Computed values

(0001)-oriented wurtzite Al0.67Sc0.33N between shorted (111)-oriented platinum electrodes, 8 cation planes thick, ordered alloy with zigzag chains of the rarer cation, fcc Pt strained to fit the film, abrupt single-domain model, polarized from bottom to top, with one added H atom in the layer of cation plane 6 from the bottom, one per 55 Å², neutral cell, planes counted from the interface that the polarization points away from by r2SCAN+rVV10 (remark: not checked against measurements) → layer-projected DOS at the Fermi energy, cation layer 7 0.0078 per eV per cation, layer-projected DOS at the Fermi energy, cation layer 8 0.018 per eV per cation
the aqueous cleavage of the Si-Si bond of SiHF-Si on an edge of a ten-atom cage cut from silicon and capped with H, as on a (100) face (a cluster model of silicon) by OH⁻ with N(CH3)4⁺, 3 further explicit waters, etchant at 1 mol/L, its parts already together, associative path by PBE0-D3(BJ)/SMD//B3LYP-D4 (remark: this method missed its lab check) → G_rel of the reactant complex (RC) at 25 °C, with the infinitely separated reactants set to zero 20.9 kJ mol⁻¹, Gibbs free energy at 25 °C of adduct intermediate Int1 referenced to the infinitely separated reactants -19.4 kJ mol⁻¹, ΔG(separated reactants → Int2) at 25 °C, with the bond cleaved and a new substituent on the central atom -24.5 kJ mol⁻¹, Gibbs free energy of TS3 (H transfer) relative to the separated reactants at 25 °C -21.2 kJ mol⁻¹, Gibbs free energy of the product complex relative to the separated reactants at 25 °C -88.7 kJ mol⁻¹
the aqueous half-reaction [TiOCl2(H2O)3] + H⁺ + e⁻ ⇌ [TiCl2(OH)(H2O)3] by PBE0-D3(BJ)/SMD//B3LYP-D4 with 12 explicit outer waters (remark: the method's mean absolute error on like measurements is 0.19 V) → standard potential E° vs. SHE 0.13 V
SiH3SiHSiH3 adsorbed on the Si-terminated TaSi2(10-12) surface precovered with 11.8 Si atoms/nm², 1.53 nm² cell by rev-vdW-DF2 → minimum Si-Si bond length between adsorbate and surface 2.35 Å, length of the longest Si-H bond within the adsorbed species 1.50 Å, longest Si-Si bond length in the adsorbate 2.36 Å
am-SiO2 with a surface OH concentration of 4.1 per nm², Ge atom (in Cl2Ge; bonded to 2 Cl, and to 2 O of the surface) of the adsorbed product of the step O-H* + O-GeCl3* → (O)2GeCl2* + HCl (earlier: GeCl4 binds at O-H and loses Cl as HCl), coverage 0.69 per nm² by r2SCAN+rVV10 (remark: one small patch, and a learned potential made the glass; the surface is metastable, as it has a lower form; the product may have lower forms) → min. Ge-Cl bond distance 2.10 Å, longest Ge-Cl bond distance 2.11 Å, distance from Ge to the nearest surface O atom 1.74 Å, distance from Ge to the farthest surface O atom bonded to it 1.75 Å, height z (z = 0 at the top heavy atom of the adsorbate-free surface) 0.2 Å
the aqueous equilibrium [Zr(C2H3O2)(OH)(H2O)5]²⁺ + H2O ⇌ [Zr(C2H3O2)(OH)2(H2O)5]⁺ + H⁺, ligand, in any protonation state: acetate by ωB97M-V/SMD//B3LYP-D4 with no outer waters and a literature proton hydration energy (remark: this method missed its lab check; the method's mean absolute error on like measurements is 4.1 log units) → ionisation constant pKa at 25 °C 2.3, ΔG°_rxn(25 °C) 12.9 kJ mol⁻¹
acetic acid adsorbed on GaN(0001), with H on three in four of the top Ga atoms, coverage 0.95 per nm², reacted: C2H5O2 (with H from the surface, on Ga) by ωB97M-V//r2SCAN+rVV10 (remark: not checked against measurements; the slab has an unscreened polarization field; other products may be lower) → ΔE_ads, reactive, from the gas phase (exothermic < 0) -1.97 eV
baddeleyite (zirconia), Si substitutional on Zr paired with a Ga substitutional on Zr, charge 0, spin 1/2, about C1 symmetry, nucleus: Zr with 7 O at 2.06 to 2.22 Å, 2.22 Å from the atom with the most spin by PBEsol on HSE06 geometries (remark: a lower, rearranged state exists) → ⁹¹Zr nuclear quadrupole coupling constant (NQCC) -46.4 MHz, integrated spin magnetization in the atom's Voronoi volume -0.009 electrons
product-side complex on the gas-phase ligand-exchange pathway from Hf(CH3)3F + Al(CH3)3 to Hf(CH3)4 + Al(CH3)2F, singlet by ωB97X-D3(BJ) → length of the Hf–F bond that is cleaved in the reaction 2.11 Å, Hf-F Mayer bond order (bond broken by the reaction) 0.47, length of the Al–C bond that is cleaved in the reaction 2.06 Å, Al-C Mayer bond order (bond broken by the reaction) 0.73, separation of the hafnium and carbon atoms between which the reaction forms a bond 2.51 Å, Hf-C MBO (bond formed on reaction) 0.41
In2O3 (space group Ia-3) with 6.25% of the In atoms replaced by Se (1.9×10²¹ cm⁻³), periodic array of neutral dopants, site beside 6 O, at the undoped r2SCAN lattice, site symmetry 1 by DFT-r2SCAN (remark: not checked against measurements; another form is close in energy, and other methods may prefer it) → doping-induced linear strain coefficient β (ε = βN) 2.07 Å^3, calculated band gap change due to dopant-induced lattice strain alone -0.067 eV
amorphous indium zinc oxide with an atomic In:Zn ratio of 5:1, In atom (bonded to 5 O; to 4 O without the defect; 3.65 Å from the defect) at an O vacancy (charge +2; the missing O was bonded to 3 In; nearest metals In at 2.5 Å, In at 2.6 Å, In at 2.6 Å, In at 3.4 Å and In at 3.4 Å) by HSE06 on r2SCAN geometries (remark: such values missed their lab check, which had only other elements; a learned potential made the glass) → C_Q (e²qQ/h) of ¹¹⁵In 325 MHz
amorphous In-Ga-Zn oxide (In:Ga:Zn = 1:4:1), O atom (neighbours Ga at 1.83 Å (which has 4 O), Ga at 1.87 Å (4 O), Ga at 2.02 Å (6 O); 3.39 Å from the defect) at an O vacancy (charge +2; the missing O was bonded to 1 In and 2 Ga; nearest metals Ga at 2.6 Å, In at 2.7 Å, Ga at 3.1 Å, Ga at 3.3 Å and Zn at 3.4 Å) by r2SCAN with half a core hole (remark: such values missed their lab check; a learned potential made the glass; includes a lasting rearrangement of the glass) → shift in the O K-edge absorption threshold with respect to the same atom without the defect 0.15 eV, O K-edge absorption centroid shift relative to the same atom without the defect -0.14 eV